- C8H8Br4 [P21/c], at 1 GPa: r2SCAN+D3(BJ) longest C bond length in the first coordination shell 1.497 Å, relative volume change -6.598 %
- Ti₃HfC₄ [No. 65]: DFT-r2SCAN longest C bond length in the first coordination shell 2.247 Å
- C₃Se₈ [No. 2], at p = 2 GPa: r2SCAN+D3(BJ) longest C bond length in the first coordination shell 1.860 Å, relative volume change -9.622 %
- C₆H₁₀F₆N₂Si [No. 13], at p = 8 GPa: HSE06+D3 longest C bond length in the first coordination shell 1.435 Å, relative volume change -19.94 %
- C₄H₆Cl₁₀Ge₄ [No. 2], +1% axial strain in the [010] direction: HSE06+D3 longest C bond length in the first coordination shell 1.097 Å, average lateral strain -0.625 %
- C₂₂H₁₀Cl₄N₂ [No. 2], at p = 1.5 GPa: HSE06+D3 longest C bond length in the first coordination shell 1.431 Å, relative volume change -10.49 %
- C10H9BrClNO2 [P21], at 4 GPa: HSE06+D3 longest C bond length in the first coordination shell 1.490 Å, relative volume change -15.43 %
- Co5GaC2 [Immm], -0.5% biaxial strain in the (001) plane: DFT-PBEsol longest C bond length in the first coordination shell 2.158 Å, lattice strain perpendicular to the (001) planes 0.627 %
- C₂H₇NS [No. 9]: HSE06+D3 longest C bond length in the first coordination shell 1.093 Å
- C₁₀H₁₂O₈ [No. 2], at p = 2 GPa: HSE06+D3 longest C bond length in the first coordination shell 1.493 Å, relative volume change -10.54 %
- C₆H₇FO₃ [No. 1]: HSE06+D3 longest C bond length in the first coordination shell 1.090 Å
- CH5NO2 [Pc], at 4 GPa: HSE06+D3 longest C bond length in the first coordination shell 1.101 Å, relative volume change -14.84 %
- C₂₀H₁₈ [No. 5], at p = 1.5 GPa: r2SCAN+D3(BJ) longest C bond length in the first coordination shell 1.503 Å, relative volume change -9.458 %
- C₅FeO₅ [No. 15], biaxial ε∥ = -1.2%, (100) plane: HSE06+D3 longest C bond length in the first coordination shell 1.146 Å
- C₅H₄O₃ [No. 14], at p = 6 GPa: HSE06+D3 longest C bond length in the first coordination shell 1.439 Å, relative volume change -20.15 %
- Ge10SiC [Cm], at 4 GPa: DFT-r2SCAN longest C bond length in the first coordination shell 2.178 Å, relative volume change -4.400 %
- CH₃N₃O₂S [No. 2]: HSE06+D3 longest C bond length in the first coordination shell 1.090 Å
- C₁₂H₄Cl₄S₄ [No. 14], at p = 2 GPa: r2SCAN+D3(BJ) longest C bond length in the first coordination shell 1.413 Å, relative volume change -10.27 %
- Si₇C [No. 6], at p = 7.5 GPa: DFT-r2SCAN longest C bond length in the first coordination shell 2.036 Å, relative volume change -5.947 %
- C₄H₁₂I₄N₂ [No. 2], at p = 3 GPa: DFT-HSE06 longest C bond length in the first coordination shell 1.090 Å, relative volume change -20.67 %
- C₅H₅FIN [No. 11], at p = 4.5 GPa: HSE06+D3 longest C bond length in the first coordination shell 1.363 Å, relative volume change -23.15 %
- C₆H₄BrNO₃ [No. 14], at p = 2 GPa: HSE06+D3 longest C bond length in the first coordination shell 1.402 Å, relative volume change -12.43 %
- C8H6O4 [P-1], at 2 GPa: r2SCAN+D3(BJ) longest C bond length in the first coordination shell 1.454 Å, relative volume change -9.533 %
- CI₃F [No. 62], at p = 3 GPa: r2SCAN+D3(BJ) longest C bond length in the first coordination shell 1.356 Å, relative volume change -16.23 %
- GeSiCSn [No. 24], +2% axial strain in the [010] direction: DFT-HSE06 longest C bond length in the first coordination shell 1.932 Å, average lateral strain -0.537 %
- C₁₆H₂Br₂F₁₀N₄ [No. 2], at p = 2 GPa: HSE06+D3 longest C bond length in the first coordination shell 1.544 Å
- Mn₅FeC₂ [No. 31], at p = 6 GPa: DFT-r2SCAN longest C bond length in the first coordination shell 1.994 Å, relative volume change -1.675 %
- C₈H₈OSe₂ [No. 2], at p = 2 GPa: HSE06+D3 longest C bond length in the first coordination shell 1.501 Å, relative volume change -11.77 %
- C₈H₁₀N₂ [No. 14], at p = 2 GPa: r2SCAN+D3(BJ) longest C bond length in the first coordination shell 1.154 Å
- C3H5AuClN [P21/m], at 2 GPa: HSE06+D3 longest C bond length in the first coordination shell 1.152 Å, relative volume change -13.25 %
- C₁₃H₁₆Ru [No. 19], at p = 2 GPa: HSE06+D3 longest C bond length in the first coordination shell 1.487 Å, relative volume change -10.94 %
- CBr₃F₃Ge [No. 12], at p = 2 GPa: HSE06+D3 longest C bond length in the first coordination shell 1.349 Å, relative volume change -17.89 %